formula; space group; case; functional; remark; result; experimental value
orthorhombic AuNb3Ta2; Cmmm, no. 65; -; r2SCAN+rVV10; -; density of states N(E) averaged over approximately EF ± 0.2 eV 0.913 states/eV per atom; -
monoclinic Cr3NbC2N2; C2/m, no. 12; -; DFT (LDA); -; density of states N(E) averaged over approximately EF ± 0.2 eV 0.355 states/eV per atom; -
tetragonal Al2Au5Ca2; P4/mmm, no. 123; -; BLYP; doubtful; density of states N(E) averaged over approximately EF ± 0.2 eV 0.486 states/eV per atom; -
tetragonal SnTa; I4/mmm, no. 139; -; OFR2; -; "density of states N(E) averaged over approximately EF ± 0.2 eV 0.770 states/eV per atom; mean magnitude of the group velocity on the Fermi surface 3.803 10⁵ m/s"; -
tetragonal Co3Ru3MoTa; P-4m2, no. 115; +2.25% shear strain between [100] and [001]; TPSS; -; density of states N(E) averaged over approximately EF ± 0.2 eV 0.907 states/eV per atom; -
orthorhombic CuPtPTe2; Cmc2_1, no. 36; -2% biaxial strain in the (100) plane; DFT-r2SCAN; -; "density of states N(E) averaged over approximately EF ± 0.2 eV 0.165 states/eV per atom; energy relative to the unstrained structure 9.421 meV atom⁻¹; average in-plane stress (tensile positive) -3.474 GPa"; -
orthorhombic Ir4V2Ti2ScY; C222, no. 21; -4.5% biaxial strain in the (001) plane, other dimensions held; DFT-HSE06; -; "density of states N(E) averaged over approximately EF ± 0.2 eV 0.425 states/eV per atom; energy relative to the unstrained structure 103.3 meV atom⁻¹; average in-plane stress (tensile positive) -22.79 GPa"; -
TiVSnS6; R3; -; rev-vdW-DF2; -; density of states N(E) averaged over approximately EF ± 0.2 eV 0.292 states/eV per atom; -
YPt2NiGa4; R-3m; -; r2SCAN+rVV10; -; density of states N(E) averaged over approximately EF ± 0.2 eV 0.399 states/eV per atom; -
tetragonal Zn4Cu3Mn; P4/mmm, no. 123; -0.75% biaxial strain in the (100) plane; r2SCAN+SOC; -; "density of states N(E) averaged over approximately EF ± 0.2 eV 0.362 states/eV per atom; largest atomic spin magnetic moment 3.345 μ_B; highest atom-resolved orbital moment mL in absolute value 0.005 μ_B"; -
Fe2Pd3Ni3; Pmmm; -; GAM; -; "density of states N(E) averaged over approximately EF ± 0.2 eV 0.735 states/eV per atom; degree of spin polarisation around EF -59.78 %; largest atomic spin magnetic moment 3.325 μ_B"; -
trigonal MnPdCoFe3; P3m1, no. 156; at 20 GPa; vdW-DF2; -; "density of states N(E) averaged over approximately EF ± 0.2 eV 1.173 states/eV per atom; degree of spin polarisation around EF -19.20 %; largest atomic spin magnetic moment 2.933 μ_B"; -
tetragonal CdFe2Si; P4/mmm, no. 123; -; DFT-r2SCAN; doubtful: it relaxed to a cell whose proportions differ from the given one's by over 8%; "density of states N(E) averaged over approximately EF ± 0.2 eV 0.697 states/eV per atom; mean magnitude of the group velocity on the Fermi surface 3.379 10⁵ m/s; degree of spin polarisation around EF -49.37 %; polycrystalline shear modulus in the Voigt-Reuss-Hill approximation 45.96 GPa; VRH-averaged elastic modulus E 122.5 GPa; elastic stiffness constant C11 216.8 GPa"; -
α-Fe2O3; R-3c, no. 167; +2.25% shear strain between [11-20] and [0001]; MS-B86bl; -; "density of states N(E) averaged over approximately EF ± 0.2 eV 0.274 states/eV per atom; degree of spin polarisation around EF -30.80 %; largest atomic spin magnetic moment 4.168 μ_B"; unstrained Fe2O3 (α, R-3c): ordered moment = 4.9 μB (for Fe, 4.2 K)
tetragonal IrCo5; P4/mmm, no. 123; -1.5% biaxial strain in the (001) plane; DFT-r2SCAN; -; "density of states N(E) averaged over approximately EF ± 0.2 eV 0.827 states/eV per atom; degree of spin polarisation around EF -57.63 %; largest atomic spin magnetic moment 1.991 μ_B"; -
hexagonal AgNiSr2; P6_3/mmc, no. 194; on the lattice of Sr2NiCu; DFT-r2SCAN; -; "density of states N(E) averaged over approximately EF ± 0.2 eV 0.758 states/eV per atom; polycrystalline shear modulus in the Voigt-Reuss-Hill approximation 9.60 GPa; VRH-averaged elastic modulus E 26.62 GPa; elastic stiffness constant C11 75.84 GPa; elastic stiffness constant C12 51.68 GPa; elastic stiffness constant C13 18.68 GPa"; -